Task: estimate the ωB97M-V/SMD//B3LYP-D4 with no outer waters result for aqueous [Pd(C3H4N2)2(H2O)2]²⁺ (square planar, singlet, ligand bound by 2 ring N, protonated at ring N ×2; ligand, in any protonation state: imidazole).
Answer: IAO net charge q(Pd) 0.96 e, mean intrinsic atomic orbital charge per imidazole ligand 0.34 e, mean IAO fragment charge per aquo ligand 0.18 e and q<sub>IAO</sub>(most positive H) 0.448 e